Computed values

When ordered HgS0.8Se0.2 (I-4m2, tetragonal) is calculated with PBEsol+D3(BJ), the formation energy is -0.3 eV/atom.

When Fe2Pt2PdNi (Cm, monoclinic) is calculated with DFT-LDA, the formation energy is -0.1 eV/atom.

When Ta3Co8Al (R3m) is calculated with PET-OMat-S (machine-learned potential), the formation energy is -0.2 eV/atom.

We ran DFT (PBEsol) on LiInO2 (lithium indate) (P41212, tetragonal) and found that its formation energy is -1.7 eV/atom.

We ran rev-vdW-DF2 on Ga4C (P-43m, cubic) and found that its formation energy is 0.5 eV/atom.

We ran DFT-LDA on L21-TiNi2Al and found that its formation energy is -0.7 eV/atom.

We ran SevenNet-l3i5 (machine-learned potential) on LiCuGa2Se4 (I-4, tetragonal) and found that its formation energy is -0.7 eV/atom.

We ran PW91 on InGa2BN4 (P3m1, trigonal) (remark: doubtful: it includes the strain energy of another functional's geometry) and found that its formation energy is -0.1 eV/atom.

We ran PET-MAD-S 1.6 (machine-learned potential) on Ir2Ag2AlAs (P4mm, tetragonal) and found that its formation energy is -0.2 eV/atom.

When ordered Sn0.5Ge0.5Bi2Se4 (C2/m, monoclinic) is calculated with RPBE (remark: doubtful: it includes the strain energy of another functional's geometry), the formation energy is -0.3 eV/atom.

We ran PBE+U on KMn4O5F (P-4m2, tetragonal) and found that its formation energy is -1.9 eV/atom.

We ran PET-OMat-S (machine-learned potential) on CrTiTaN3 (P3m1, trigonal) and found that its formation energy is -1.1 eV/atom.

When ordered NbZr0.5Ti0.5O4 (P-42m, tetragonal) is calculated with SevenNet-l3i5+D3(BJ) (machine-learned potential), the formation energy is -2.8 eV/atom.

When Pb2HfSnO6 (P4/mmm, tetragonal) is calculated with DFT-LDA (remark: doubtful: it includes the strain energy of another functional's geometry), the formation energy is -2.2 eV/atom.

We ran PET-MAD-S 1.6 (machine-learned potential) on Zr2TiN3 (C2/m, monoclinic) and found that its formation energy is -1.9 eV/atom.

When BaNi4Sb6 (C2/c, monoclinic) is calculated with DFT (PBE), the formation energy is -0.3 eV/atom.

We ran RPBE on CdMnSe2 (R-3m, rhombohedral) (remark: doubtful: it includes the strain energy of another functional's geometry) and found that its formation energy is -0.4 eV/atom.

When Au3Sn (Pm-3m) is calculated with WC, the formation energy is 0.0 eV/atom.

We ran DFT (PBE) on TiSi2O6 (C222) and found that its formation energy is -2.8 eV/atom.

We ran PET-OMat-S (machine-learned potential) on MnFeCo3Pt3 (P4mm, tetragonal) and found that its formation energy is -0.1 eV/atom.

When Na2Be3S4 (P-6m2, hexagonal) is calculated with PET-OMat-S (machine-learned potential), the formation energy is -1.0 eV/atom.

When Ge2BiSbSe5 (R3m) is calculated with r2SCAN+rVV10 (remark: doubtful: it includes the strain energy of another functional's geometry), the formation energy is -0.2 eV/atom.

When KLaCd2O4 (P4/mmm, tetragonal) is calculated with PBE+D3 (remark: doubtful: it includes the strain energy of another functional's geometry), the formation energy is -1.7 eV/atom.

We ran DFT (PBEsol) on Y2PbZrO6 (R32, rhombohedral) and found that its formation energy is -2.9 eV/atom.